Q: What does PBEsol give for SrCa3O12 (C2)?
A: The conduction-band effective mass is 1.49 m0.

Q: What does PBEsol give for tantalum ruthenium silicide (TaRuSi) (Pnma)?
A: The density of states within about 0.4 eV of the Fermi energy is 0.603 states/eV per atom.